{"formula": "rhombohedral Al₅N₃PAs", "sg": "R3m, no. 160", "xc": "HSE", "density of states within about 0.2 eV of the Fermi energy [states/eV per atom]": 0.067}
{"formula": "trigonal TiCo₂Si₆", "sg": "P3̄m1, no. 164", "xc": "OFR2", "density of states within about 0.2 eV of the Fermi energy [states/eV per atom]": 0.356}
{"formula": "tetragonal Nb₂Mo₂AgCu₃", "sg": "P4mm, no. 99", "case": "(001)-plane biaxial strain: -0.8%", "xc": "TM", "density of states within about 0.2 eV of the Fermi energy [states/eV per atom]": 0.817}
{"formula": "cubic TiMn₄Al", "sg": "F4̄3m, no. 216", "case": "(111)-plane biaxial strain: -4.5%", "xc": "r²SCAN", "density of states within about 0.2 eV of the Fermi energy [states/eV per atom]": 1.031, "strain energy [meV atom⁻¹]": 60.87, "⟨σ∥⟩ (tension positive) [GPa]": -18.95}
{"formula": "rhombohedral AgPt₇", "sg": "R3̄m, no. 166", "xc": "mBEEF", "density of states within about 0.2 eV of the Fermi energy [states/eV per atom]": 1.508}
{"formula": "tetragonal Hf₂Co₃NiSi₄", "sg": "P4̄m2, no. 115", "xc": "r²SCAN", "density of states within about 0.2 eV of the Fermi energy [states/eV per atom]": 0.406, "spin polarization near the Fermi level [%]": 6.78, "largest single-site spin moment (m_max) [μ_B]": 0.944}
{"formula": "V2NbGa2", "sg": "P4/mbm", "xc": "r²SCAN", "density of states within about 0.2 eV of the Fermi energy [states/eV per atom]": 0.480, "Voigt–Reuss–Hill shear modulus [GPa]": 78.95, "Young's modulus E in the Hill approximation [GPa]": 205.4, "single-crystal elastic constant C11 [GPa]": 246.3, "single-crystal elastic constant C12 [GPa]": 182.0, "single-crystal elastic constant C13 [GPa]": 109.9}
{"formula": "In2Al2NAs3", "sg": "Cmmm", "xc": "r²SCAN", "density of states within about 0.2 eV of the Fermi energy [states/eV per atom]": 0.345}
{"formula": "tetragonal Ru₂RhAl₃", "sg": "P4/mmm, no. 123", "xc": "AM05", "density of states within about 0.2 eV of the Fermi energy [states/eV per atom]": 0.615}
{"formula": "Ni4Cu2InGa", "sg": "I4/mmm", "xc": "GGA-PBEsol", "density of states within about 0.2 eV of the Fermi energy [states/eV per atom]": 0.326}
{"formula": "tetragonal Ta₂NbAl₅", "sg": "I4/mmm, no. 139", "xc": "optB88-vdW", "density of states within about 0.2 eV of the Fermi energy [states/eV per atom]": 0.351}
{"formula": "ZrIr6Al", "sg": "P4/mmm", "case": "+1% uniaxial strain along [001]", "xc": "vdW-DF-cx", "density of states within about 0.2 eV of the Fermi energy [states/eV per atom]": 0.878}
{"formula": "LaNi2In", "sg": "Pmma", "xc": "r²SCAN", "density of states within about 0.2 eV of the Fermi energy [states/eV per atom]": 0.547}
{"formula": "V2MoS4Se2", "sg": "P-6m2", "xc": "rev-vdW-DF2", "density of states within about 0.2 eV of the Fermi energy [states/eV per atom]": 0.512, "spin polarization near the Fermi level [%]": -38.19, "largest single-site spin moment (m_max) [μ_B]": 0.676}
{"formula": "orthorhombic IrGe", "sg": "Pnma, no. 62", "case": "[100]–[001] shear strain: +1.8%", "xc": "SCAN", "density of states within about 0.2 eV of the Fermi energy [states/eV per atom]": 0.509}
{"formula": "hexagonal SnGe", "sg": "P6₃mc, no. 186", "xc": "GGA-PBEsol", "density of states within about 0.2 eV of the Fermi energy [states/eV per atom]": 0.043}
{"formula": "CeRu2P2", "sg": "I4/mmm", "xc": "GGA-PBEsol", "remark": "doubtful", "density of states within about 0.2 eV of the Fermi energy [states/eV per atom]": 1.043}
{"formula": "monoclinic hafnium sesquioxide", "sg": "C2/m, no. 12", "xc": "HSE12", "density of states within about 0.2 eV of the Fermi energy [states/eV per atom]": 0.223}
{"formula": "CoAg2CuSn4", "sg": "P3m1", "xc": "HISS", "density of states within about 0.2 eV of the Fermi energy [states/eV per atom]": 0.305}
{"formula": "orthorhombic Sr₂Au₃Ag₄", "sg": "Fmmm, no. 69", "case": "-0.75% [001] uniaxial strain", "xc": "r²SCAN", "density of states within about 0.2 eV of the Fermi energy [states/eV per atom]": 0.332, "strain energy [meV atom⁻¹]": 0.237, "uniaxial stress (+ tensile, − compressive) [GPa]": -0.600}
{"formula": "tetragonal Pt₄Fe₄Ga", "sg": "I4/mmm, no. 139", "xc": "AM05", "density of states within about 0.2 eV of the Fermi energy [states/eV per atom]": 0.886, "spin polarization near the Fermi level [%]": -65.54, "largest single-site spin moment (m_max) [μ_B]": 2.758}
{"formula": "Mg3Ni2PdGa3", "sg": "P-6", "case": "+1% uniaxial strain along [11-20]", "xc": "vdW-DF", "density of states within about 0.2 eV of the Fermi energy [states/eV per atom]": 0.433}
{"formula": "cubic niobium-three-tin", "case": "(001)-plane biaxial strain: +1%", "xc": "LDA (VWN)", "density of states within about 0.2 eV of the Fermi energy [states/eV per atom]": 1.384}
{"formula": "rhombohedral InCoS₂", "sg": "R3̄m, no. 166", "case": "same cell size and shape as AuCoS₂", "xc": "HSE", "density of states within about 0.2 eV of the Fermi energy [states/eV per atom]": 0.123}